Ru2Co2NiSi10 (C2/m), (110) surface, 9.1 Å film by DFT-PBEsol => electronic density of states near the Fermi level (within about 0.2 eV) 0.422 states/eV per atom
LaIn6 (P4/nbm), (100) surface, 9.8 Å film by DFT-PBEsol (remark: doubtful) => electronic density of states near the Fermi level (within about 0.2 eV) 0.555 states/eV per atom
BaAgZn2 (R3m), (11-20) facet, d_slab = 11.2 Å by DFT-r2SCAN => electronic density of states near the Fermi level (within about 0.2 eV) 0.654 states/eV per atom
LaTaGe (P4/nmm) by r2SCAN+SOC => electronic density of states near the Fermi level (within about 0.2 eV) 0.706 states/eV per atom
Fe2Pt3 (Fdd2), (100) facet, d_slab = 6.9 Å by DFT-r2SCAN => electronic density of states near the Fermi level (within about 0.2 eV) 0.701 states/eV per atom, DOS spin polarization near EF -61.30 %, max. atomic spin moment ms 3.426 μB
MnNi3Ga2 (P-3m1) by PBEsol+SOC => electronic density of states near the Fermi level (within about 0.2 eV) 0.593 states/eV per atom, max. atomic spin moment ms 3.262 μB, maximum magnitude of the site-projected orbital moment 0.014 μB
HfTaS3Se (Pm) by rVV10 => electronic density of states near the Fermi level (within about 0.2 eV) 0.374 states/eV per atom, shear modulus (VRH average) 28.30 GPa, Young's modulus E in the Hill approximation 69.45 GPa, Poisson's ratio (Voigt–Reuss–Hill average) 0.227
Y4CoPd (C2/c), (001) facet, d_slab = 10.2 Å by DFT (LDA) => electronic density of states near the Fermi level (within about 0.2 eV) 1.152 states/eV per atom
LaAuN (P4/nmm), (100) facet, d_slab = 3.6 Å by TM (remark: doubtful) => electronic density of states near the Fermi level (within about 0.2 eV) 0.260 states/eV per atom
ScPdGa (P-6m2), (11-20) facet, d_slab = 10.9 Å by DFT-PBEsol => electronic density of states near the Fermi level (within about 0.2 eV) 0.743 states/eV per atom
Ni2AgCu5 (Pmm2), (110) facet, d_slab = 4.2 Å by GAM => electronic density of states near the Fermi level (within about 0.2 eV) 0.756 states/eV per atom
BaLa2Pt (R-3m), (11-20) facet, d_slab = 6.3 Å by DFT-r2SCAN => electronic density of states near the Fermi level (within about 0.2 eV) 1.847 states/eV per atom
ScPdCuSn (F-43m) by DFT-r2SCAN => electronic density of states near the Fermi level (within about 0.2 eV) 0.340 states/eV per atom, mean magnitude of the group velocity on the Fermi surface 5.668 10⁵ m/s
MgYTl (P-62m) by DFT-r2SCAN => electronic density of states near the Fermi level (within about 0.2 eV) 0.174 states/eV per atom
IrNi5Zn6 (Cmmm), (010) surface, 6.1 Å film by HSE12s => electronic density of states near the Fermi level (within about 0.2 eV) 0.357 states/eV per atom
layered LiMoO2 (R-3m), (10-10) facet, d_slab = 4.0 Å by DFT-PBEsol => electronic density of states near the Fermi level (within about 0.2 eV) 0.325 states/eV per atom
Pt2Al, (100) thin film, ca. 11 Å thick, outermost platinum exchanged for iridium by DFT-HSE06 => electronic density of states near the Fermi level (within about 0.2 eV) 0.385 states/eV per atom
Ru2RhAl3 (P4/mmm), (110) facet, d_slab = 8.4 Å by DFT (LDA) => electronic density of states near the Fermi level (within about 0.2 eV) 0.768 states/eV per atom
Heusler HfNi2Ga, (110) facet, d_slab = 8.5 Å by rMGGAC => electronic density of states near the Fermi level (within about 0.2 eV) 0.579 states/eV per atom
Pt2Au (P-3m1), (0001) facet, d_slab = 20.9 Å by r2SCAN+SOC => electronic density of states near the Fermi level (within about 0.2 eV) 0.997 states/eV per atom
Co5Cu (P-6m2), (11-20) facet, d_slab = 4.9 Å by DFT-r2SCAN => electronic density of states near the Fermi level (within about 0.2 eV) 0.856 states/eV per atom, DOS spin polarization near EF -66.22 %, max. atomic spin moment ms 2.099 μB
NbRu2Fe (P4/mmm) by DFT-r2SCAN => electronic density of states near the Fermi level (within about 0.2 eV) 0.465 states/eV per atom, mean magnitude of the group velocity on the Fermi surface 4.008 10⁵ m/s, DOS spin polarization near EF -22.44 %, shear modulus (VRH average) 102.5 GPa, Young's modulus E in the Hill approximation 268.2 GPa, second-order elastic constant C11 367.1 GPa
Mg6Pt5Ag (P2/m), (001) surface, 13.7 Å film by DFT-PBEsol => electronic density of states near the Fermi level (within about 0.2 eV) 0.287 states/eV per atom
MgTiAu4 (P4/mmm) by HSE12s => electronic density of states near the Fermi level (within about 0.2 eV) 0.420 states/eV per atom
PdNi2Al3 (P4/mmm) by DFT-HSE06 => electronic density of states near the Fermi level (within about 0.2 eV) 0.287 states/eV per atom
IrGa2O6 (Pnnm), (001) surface, 12.5 Å film by DFT-r2SCAN => electronic density of states near the Fermi level (within about 0.2 eV) 0.463 states/eV per atom
TaCo4Al5 (P4/mmm) by mBEEF => electronic density of states near the Fermi level (within about 0.2 eV) 0.468 states/eV per atom
BaMgAg2In (I-4m2), (100) facet, d_slab = 9.0 Å by DFT (LDA) => electronic density of states near the Fermi level (within about 0.2 eV) 0.538 states/eV per atom
YScPd4Sn2 (R-3m), (11-20) surface, 9.3 Å film by r2SCAN+SOC => electronic density of states near the Fermi level (within about 0.2 eV) 0.562 states/eV per atom
Li2NbF6 (P-31m), (10-10) surface, 17.1 Å film by vdW-DF3-opt2 => electronic density of states near the Fermi level (within about 0.2 eV) 1.520 states/eV per atom
Pd2CuAl (I4/mmm), (100) facet, d_slab = 12.0 Å by vdW-DF2 (remark: doubtful) => electronic density of states near the Fermi level (within about 0.2 eV) 0.312 states/eV per atom
SrMnNiAs2 (I-4m2), (100) facet, d_slab = 4.0 Å by DFT-PBEsol => electronic density of states near the Fermi level (within about 0.2 eV) 0.225 states/eV per atom, DOS spin polarization near EF 75.66 %, max. atomic spin moment ms 3.194 μB